CaP(10-10) (P-62m) covered by La2O3(110) (Ia-3) by r2SCAN+rVV10 with HSE06 band edges -> valence band offset (La2O3 relative to CaP) -2.74 eV, conduction band offset (La2O3 relative to CaP) 1.14 eV
P63/mmc K3Bi(10-11) on P-1 In4Sn3O12(01-1) by r2SCAN+rVV10 with HSE06 band edges -> valence band offset (K3Bi relative to In4Sn3O12) 3.07 eV, conduction band offset (K3Bi relative to In4Sn3O12) 0.460 eV
P4/nmm PbClF(001) on P4/nmm ThOSe(001) by r2SCAN+rVV10 with HSE06 band edges -> valence band offset (PbClF relative to ThOSe) -2.20 eV, conduction band offset (PbClF relative to ThOSe) 0.780 eV
AlSb(110) (F-43m) covered by P2O5(100) (Pnma) by r2SCAN+rVV10 with HSE06 band edges -> valence band offset (P2O5 relative to AlSb) -6.29 eV, conduction band offset (P2O5 relative to AlSb) -0.239 eV
In6S7(101) (P2_1/m) covered by CaS(100) (Fm-3m) by r2SCAN+rVV10 with HSE06 band edges -> valence band offset (CaS relative to In6S7) -1.09 eV, conduction band offset (CaS relative to In6S7) 1.60 eV
Ag2ZnSnS4(001) (I-42m) covered by LiBr(100) (Fm-3m) by r2SCAN+rVV10 with HSE06 band edges -> valence band offset (LiBr relative to Ag2ZnSnS4) -1.43 eV, conduction band offset (LiBr relative to Ag2ZnSnS4) 3.38 eV
CdTe(100) (F-43m) covered by BaCl2(100) (Pnma) by r2SCAN+rVV10 with HSE06 band edges -> valence band offset (BaCl2 relative to CdTe) -3.01 eV, conduction band offset (BaCl2 relative to CdTe) 1.95 eV
4H SiC(11-20) covered by KF(100) (Fm-3m) by r2SCAN+rVV10 with HSE06 band edges -> valence band offset (KF relative to SiC) -5.57 eV, conduction band offset (KF relative to SiC) -0.317 eV
AlAsO4(0001) (P3_121) covered by AlPO4(0001) (P3_121) by r2SCAN+rVV10 with HSE06 band edges -> valence band offset (AlPO4 relative to AlAsO4) 0.413 eV, conduction band offset (AlPO4 relative to AlAsO4) 2.02 eV
R-3m NiCl2(0001) on P-3m1 MgCl2(0001) by r2SCAN+rVV10 with HSE06 band edges -> valence band offset (NiCl2 relative to MgCl2) 0.708 eV, conduction band offset (NiCl2 relative to MgCl2) -2.06 eV
F-43m ZnTe(110) on Fm-3m LiI(110), fit 2 by r2SCAN+rVV10 with HSE06 band edges -> valence band offset (ZnTe relative to LiI) 1.40 eV, conduction band offset (ZnTe relative to LiI) -1.53 eV
ZrO2(210) (Pca2_1) covered by NaMgF3(010) (Pnma) by r2SCAN+rVV10 with HSE06 band edges -> valence band offset (NaMgF3 relative to ZrO2) -2.63 eV, conduction band offset (NaMgF3 relative to ZrO2) 1.48 eV
RuAs2(010) (Pnnm) covered by CaS(100) (Fm-3m), lattice match 2 by r2SCAN+rVV10 with HSE06 band edges -> valence band offset (CaS relative to RuAs2) -1.03 eV, conduction band offset (CaS relative to RuAs2) 1.37 eV
Pm-3m KTaO3(110) on Fm-3m Li2S(110) by r2SCAN+rVV10 with HSE06 band edges -> valence band offset (KTaO3 relative to Li2S) -2.96 eV, conduction band offset (KTaO3 relative to Li2S) -3.85 eV
P42/mnm ZnF2(100) on Pnma CaSnO3(100), fit 2 by r2SCAN+rVV10 with HSE06 band edges -> valence band offset (ZnF2 relative to CaSnO3) -1.75 eV, conduction band offset (ZnF2 relative to CaSnO3) 0.197 eV
PrOBr(001) (P4/nmm) covered by NaBr(100) (Fm-3m) by r2SCAN+rVV10 with HSE06 band edges (remark: 4f levels left out) -> valence band offset (NaBr relative to PrOBr) 0.480 eV, conduction band offset (NaBr relative to PrOBr) 0.439 eV
Pca21 HfO2(110) on F-43m AlAs(110) by r2SCAN+rVV10 with HSE06 band edges -> valence band offset (HfO2 relative to AlAs) -3.97 eV, conduction band offset (HfO2 relative to AlAs) 0.0922 eV
Ca3WO6(10-1) (P2_1/c) covered by CsCl(110) (Pm-3m) by r2SCAN+rVV10 with HSE06 band edges -> valence band offset (CsCl relative to Ca3WO6) -0.771 eV, conduction band offset (CsCl relative to Ca3WO6) 1.20 eV
CaS(100) (Fm-3m) covered by SrHfO3(010) (Pnma) by r2SCAN+rVV10 with HSE06 band edges -> valence band offset (SrHfO3 relative to CaS) -1.89 eV, conduction band offset (SrHfO3 relative to CaS) 0.456 eV
Fm-3m Na2S(111) on Pnma SnS(100) by r2SCAN+rVV10 with HSE06 band edges -> valence band offset (Na2S relative to SnS) -0.883 eV, conduction band offset (Na2S relative to SnS) 1.47 eV
C2221 Y3TaO7(010) on Pcca BiGaO3(001) by r2SCAN+rVV10 with HSE06 band edges -> valence band offset (Y3TaO7 relative to BiGaO3) -0.493 eV, conduction band offset (Y3TaO7 relative to BiGaO3) 1.63 eV
BaCO3(101) (Pnma) covered by MgSc2S4(100) (Fd-3m) by r2SCAN+rVV10 with HSE06 band edges -> valence band offset (MgSc2S4 relative to BaCO3) 1.05 eV, conduction band offset (MgSc2S4 relative to BaCO3) -2.61 eV
Al2O3(01-12) (R-3c) covered by RbBr(110) (Fm-3m) by r2SCAN+rVV10 with HSE06 band edges -> valence band offset (RbBr relative to Al2O3) 0.701 eV, conduction band offset (RbBr relative to Al2O3) -2.13 eV
Fd-3m Si(110) on Pnma LaRhO3(100) by r2SCAN+rVV10 with HSE06 band edges -> valence band offset (Si relative to LaRhO3) 1.01 eV, conduction band offset (Si relative to LaRhO3) -0.0186 eV